* amorphous indium gallium zinc oxide with an atomic ratio of In:Ga:Zn = 1:4:1, O atom (of those within 4 Å) whose 1s level changes most at an O vacancy (charge +2): DFT-r2SCAN (remark: such values missed their lab check; a learned potential made the glass; some sites include a lasting rearrangement of the glass) unsigned ¹⁷O QCC (C_Q), avg. of 8 sites 4.65 MHz, unsigned ¹⁷O QCC (C_Q), min. over 8 sites 3.45 MHz, maximum absolute nuclear quadrupole coupling constant C_Q of oxygen-17 among 8 sites 6.68 MHz, 1σ width of the distribution of oxygen-17 quadrupolar coupling (C_Q) magnitudes over 8 sites 1.16 MHz